First-principles data

compound  symmetry  case  method  remark  result
alpha-quartz silicon(IV) oxide  P3_221  interstitial Au atom, charge +2, spin 1/2, about C2 symmetry, nucleus: O with 2 Si at 1.70 Å and 1 Au at 2.04 Å, 2.04 Å from the atom with the most spin, mean of 2 alike  DD-PBE0 on HSE06 geometries  -  isotropic ¹⁷O hyperfine coupling a -34.8 MHz; axial ¹⁷O hyperfine coupling b (A∥ = a + 2b) -12.7 MHz; quadrupole coupling eQVzz/h of ¹⁷O 6.90 MHz; net spin on the atom (in its Voronoi cell) 0.070 electrons
monoclinic HfO2  P21/c  C on O's site next to interstitial F, charge 0, spin 1/2, on the O site with 3 Hf at a mean 2.08 Å, about C1 symmetry, nucleus: O with 1 C at 1.44 Å and 3 Hf at 2.11 to 2.21 Å, 1.44 Å from the atom with the most spin  PBEsol on HSE06 geometries  a lower, rearranged state exists  isotropic ¹⁷O hyperfine coupling a -7.65 MHz; axial ¹⁷O hyperfine coupling b (A∥ = a + 2b) -18.1 MHz; quadrupole coupling eQVzz/h of ¹⁷O -5.99 MHz; net spin on the atom (in its Voronoi cell) 0.110 electrons
alpha-Al2O3  R-3c  C on Al's site, charge +3, spin 1, about C1 symmetry, nucleus: O with 4 Al at 1.87 to 2.06 Å, 2.44 Å from the atom with the most spin  r2SCAN on HSE06 geometries  in a test radical the isotropic part was over 25% off the all-electron value  isotropic ¹⁷O hyperfine coupling a -15.0 MHz; axial ¹⁷O hyperfine coupling b (A∥ = a + 2b) -15.6 MHz